Simulation summary

With PBEsol, we obtain for La₂SrSe₂F₄ (No. 139) a Debye temperature from elastic wave velocities of 340.0 K.

With WC, we obtain for Al₈Ag₂Ni₃Rh₃ (No. 123) a N(E) within ~0.4 eV of EF of 0.409 states/eV per atom.

Calculations on CoLaGe₃ (No. 107) ((001)-plane biaxial strain: -1%) with PET-OMat-S (machine-learned potential) yield an energy relative to the unstrained structure of 2.021 meV per atom and an average in-plane stress (tensile positive) of -1.796 GPa.

With OFR2, we obtain for GaPtMo (No. 65) a N(E) within ~0.2 eV of EF of 0.564 states/eV per atom.